First-principles data

Formula, Symmetry, Functional, Band gap calculated with the modified Becke–Johnson potential [eV]
NaAlS2, R-3m, mBJ, 3.67
HgBaO2, "R-3m, #166", mBJ, 3.85
Au4NaRb3, "I-4m2, #119", mBJ, 0.72
CaAu2O4, I41/a, mBJ, 2.55